DFT results

[r2SCAN+U] ZnCoF4 [P21/c], at 300 K: size of cubic forces relative to harmonic forces in per cent for classical thermal motion = 22, percentage contribution of four-phonon processes to the scattering of heat-carrying phonons = 12, percentage of lattice thermal conductivity from wave-like tunnelling = 8
[r²SCAN] olivine-type beryllium aluminium oxide, at 300 K: size of cubic forces relative to harmonic forces in per cent for classical thermal motion = 11, percentage contribution of four-phonon processes to the scattering of heat-carrying phonons = 3, percentage of lattice thermal conductivity from wave-like tunnelling = 3